Calculated properties

formula  symmetry  system  method  result
Sc3Ru2Ir  P-3m1  193Ir Mössbauer spectrum  DFT (r2SCAN)  Ir IS vs. Ir metal 1.38 mm/s
RbNa₂Mn₃(P₂O₇)₂Cl  C2/c  -  r2SCAN+U shifted to the HSE06 gap  long-wavelength refractive index 1.64; clamped-ion dielectric permittivity ε(∞) 2.69; n at 589 nm 1.65; Δn (long-wavelength limit) 0.029; birefringence at 589 nm 0.031; ν_d 62